First-principles data

Task: estimate the DFT (r2SCAN) result for the (001) facet of Hf2Nb2C3 (#12).
Answer: surface formation energy 2.40 J m-2

Task: estimate the DFT (r2SCAN) result for the (10-13) surface of TbAl2Si2 (P-3m1).
Answer: electron work function 4.21 eV

Q: What does r2SCANh give for Ag7Cd4ZnSi4S16 (#1)?
A: The formation energy per atom is -0.59 eV atom⁻¹.

Task: estimate the r2SCAN with independent particles and HSE06's gap result for YVO4 (#141) (gap: HSE06, wavelength: 589, thickness: 500).
Answer: polarization-dependent absorption edge shift 0.07 eV, α(589 nm) 0.00 per μm, maximum theoretical power conversion efficiency (PCE) of a solar absorber layer 500 nm thick 0.0 %, ion-clamped dielectric constant within the independent-particle approximation (IPA) 4.10 and Abbe number V_d 28.4

Q: What does DFT (r2SCAN) give for Cu2NiO4 (C2/c)?
A: The density ρ is 6.18 g/cm3, the decomposition energy (negative if stable) is 123 meV atom⁻¹ and the cohesive energy is 4.11 eV atom⁻¹.

Q: What does DFT (r2SCAN) give for Mn3Fe (#71) (remark: the magnetic order is undecided)?
A: The magnetic moment is 0.00 μB per atom.

Task: estimate the r2SCAN+rVV10 result for KFeP (#129).
Answer: cell volume per atom 26.2 A^3/atom

Task: estimate the r2SCAN+rVV10 result for Ag2Pt3IrSe8 (#166).
Answer: formation energy per atom -0.34 eV atom⁻¹

Q: What does hybrid DFT (HSE06) give for WSiO5 (C2/c)?
A: The theoretical band gap E_g is 4.26 eV.

Q: What does DFT (r2SCAN) give for the (011) facet of Hf4AlN2 (#63)?
A: The surface formation energy is 2.07 J m-2.

Q: What does r2SCANh give for Zn16Ti16O47S (#1)?
A: The density ρ is 5.21 g/cm3 and the decomposition energy (negative if stable) is 69 meV atom⁻¹.

Q: What does r2SCAN+rVV10 give for Sc5Se4S (#87)?
A: The formation energy per atom is -1.90 eV atom⁻¹.

Task: estimate the G₀W₀@r2SCAN result for ZnInAsSe (#160).
Answer: theoretical G₀W₀ quasiparticle band gap 1.15 eV

Q: What does r2SCAN+U give for Bi2NiO6 (P42/mnm)?
A: The magnetic moment is 0.00 μB per atom.

Task: estimate the r2SCAN+rVV10 result for the (211) facet of chalcopyrite MgSnAs2.
Answer: surface formation energy 0.84 J m-2

Q: What does DFT (PBEsol) give for Zr2SiAs3 (#115)?
A: The bulk elastic modulus is 125 GPa.